Within r2SCAN+U, CrAsO₄ [Cmcm, #63] is found to have a formation energy of -1.81 eV per atom. Experiment gives CrAsO4 (phase not stated) a formation enthalpy of -1062.1 kJ/mol (298.15 K).

Within HSE06 hybrid DFT, CsYCu₂Sb₂ [P3̄m1, #164] is found to have a calculated band gap with spin-orbit coupling of 0.00 eV.

Ba₂Sb₂O₅ [P2₁/c, #14] was studied in r2SCAN meta-GGA, where its nearest neighbours (Sb–O) equals 1.95 Å and its nearest neighbours (Ba–O) equals 2.62 Å.

Sc₂CoAuGa₄ [Amm2, #38] was studied in r2SCAN meta-GGA, where its formation energy equals -0.56 eV per atom.

Ba₂Au₄AlGe₃ [P4̄m2, #115] was studied in r2SCAN meta-GGA, where its mean Bader charge (Ba) equals 1.30 e, its mean Bader charge (Au) equals -1.07 e, its mean Bader charge (Al) equals 1.46 e and its mean Bader charge (Ge) equals 0.07 e.

Within r2SCAN meta-GGA, Ba₃SrZn₈ [P3m1, #156] is found to have a states at the Fermi level per eV per atom of its element (Ba 5d) of 0.90, a states at the Fermi level per eV per atom of its element (Sr 4d) of 0.75 and a states at the Fermi level per eV per atom of its element (Zn 3d) of 0.007.

Within r2SCAN shifted to the HSE06 gap, Sr2YInS5 [Cmc21] is found to have an onset of direct absorption at 1 per μm of 2.98 eV, a calculated onset above band gap of 0.14 eV, an onset of direct absorption at 10 per μm of 3.87 eV, a direct absorption at 589 nm of 0.00 per μm and an efficiency of an ideal solar cell 0.5 μm thick by direct absorption of 4.8 %.

Ba₂CeMnS₅ [Cmc2₁, #36] was studied in r2SCAN+rVV10, where its calculated band gap equals 0.55 eV.

Within r2SCAN+rVV10, Pd₂SnO₆ [C2/m, #12] is found to have a volume of 11.8 Å³ per atom.

Within r2SCAN meta-GGA, BiTa₃(PO₄)₆ [R3, #146] is found to have an electrons per atom (filled shells, P 3p) of 1.0, a band centre from the valence band top (filled shells, P 3p) of -5.71 eV, an electrons per atom (filled shells, O 2p) of 5.0 and a band centre from the valence band top (filled shells, O 2p) of -3.46 eV.

Within HSE06 hybrid DFT, Sr₄MgSi₂N₆ [Fddd, #70] is found to have a calculated least direct gap of 3.30 eV and a calculated band gap with spin-orbit coupling of 3.07 eV.

RaSrBiI [R3m, #160] was studied in r2SCAN+rVV10, where its mean Bader basin volume (Ra) equals 36.4 Å³, its mean Bader basin volume (Sr) equals 23.0 Å³, its mean Bader basin volume (Bi) equals 62.5 Å³ and its mean Bader basin volume (I) equals 58.7 Å³.

Within r2SCAN meta-GGA, Ti₅Mo₄In [P4/mmm, #123] is found to have a permittivity at 633 nm (ε1) of -0.77 and a permittivity at 633 nm (ε2) of 19.

Within r2SCAN+U, LiMo₂(PO₄)₃ [P1̄, #2] is found to have a nearest neighbours (P–O) of 1.50 Å, a nearest neighbours (Li–O) of 1.92 Å and a nearest neighbours (Mo–O) of 1.95 Å.

Within HSE06 hybrid DFT, RbCaMnBr5 [C2/c] is found to have a calculated band gap of 5.22 eV.

Cs₆SCl₂ [Pnnm, #58] was studied in r2SCAN+rVV10, where its volume equals 59.2 Å³ per atom.